First-principles data

* La3CuN3 (space group P4/mmm), neutral La vacancy (6-fold site), 28-atom cell: r2SCAN density of states within about 0.4 eV of the Fermi energy 0.158 states/eV per atom
* PdPt3Ge2 (space group Pmc2_1), neutral Pt vacancy (VPt) (site 1 of 3), supercell of 24 atoms: HSE06 density of states within about 0.4 eV of the Fermi energy 0.159 states/eV per atom
* Sr2CN2F2(11-20) surface (space group P-3m1), d_slab = 6.0 Å: HISS ionization potential (IP) 4.9 eV
* TiGe3O8 (space group Pmmm), Sb substituting for Ti, 1 in 4: HSE06 theoretical largest energy gap near the Fermi level 2.077 eV, theoretical electronic gap between occupied and empty levels 1.414 eV, total magnetic moment per cell 1 μB, largest on-site spin moment 0.506 μB
* TiMo2Al2, (100) film, about 10 Å thick (on the ordered crystal's own axes), with Ge for the outermost Al: HISS WF 4.3 eV
* Sc4CoCu3 (space group P4/mmm): HSE06 magnetic moment 0.1 μ_B/atom
* TiNiCuZn (space group F-43m), substitutional Pt impurity at the Cu site (PtCu), 1 out of 8: r²SCAN+rVV10 substitution energy -1.5 eV
* WTi3C4 (space group I4/mmm): HSE06 theoretical energy gap 0.0 eV
* Ti (space group P6/mmm), substitutional Zr (ZrTi) (14-fold site), 1 out of 36: PET-OMat-S (machine-learned potential) substitution energy 0.2 eV
* ZrAg4, thin (110)-oriented layer, film thickness ~14 Å, {210}-oriented with respect to the parent cubic axes: r2SCAN WF 4.4 eV
* NbVO5 (space group Pmn2_1): r²SCAN+D3(BJ) average volume per atom 13 A^3/atom
* Ba2AuN (space group R3m): PBEsol bulk modulus 42 GPa
* Bi2Al4O9 (space group Pbam): WC (remark: doubtful: it includes the strain energy of another functional's geometry) heat of formation -2.5 eV atom⁻¹
* In7AlP8 (space group Fmm2), substitutional Te impurity at the P site (TeP) (site 4 of 4), with 12.5% tellurium: PBEsol+D3(BJ) theoretical largest energy gap near the Fermi level 0.455 eV, theoretical electronic gap between occupied and empty levels 0.000 eV
* Rh2Pt3(110) surface (space group I4/mmm), d_slab = 5.8 Å: PBEsol surface formation energy 2.5 J/m²
* CrCo2 (space group Cmcm): HSE06 density of states within about 0.2 eV of the Fermi energy 0.635 states/eV per atom